Calculated properties

## 4H-silicon carbide (P6$_3$mc, #186), Be–B complex (Be$_\text{Si}$–B$_\text{C}$), 4H polytype, charge -2, spin 1/2, on the hexagonal site of Si and the quasi-cubic site of C, about Cs symmetry, nucleus: C with 4 Si at 1.88 to 1.91 Å, 3.08 Å from the atom with the most spin
DD-PBE0 on HSE06 geometries results
isotropic HFCC for ¹³C: 14.8 MHz
anisotropic ¹³C HFC A$_{aniso}$ (A∥ = A$_{iso}$ + 2A_aniso): 2.86 MHz
net spin within the atom's Voronoi cell: 0.028 electrons

## cubic diamond (carbon), Mg–Be complex (Mg$_\text{C}$–Be$_\text{C}$), charge -1, spin 1/2, about Cs symmetry, nucleus: C with 4 C at 1.49 to 1.55 Å, 1.49 Å from the atom with the most spin
r²SCAN on HSE06 geometries results
remark: in a test radical the isotropic part was over 25% off the all-electron value
isotropic HFCC for ¹³C: -16.3 MHz
anisotropic ¹³C HFC A$_{aniso}$ (A∥ = A$_{iso}$ + 2A_aniso): 1.02 MHz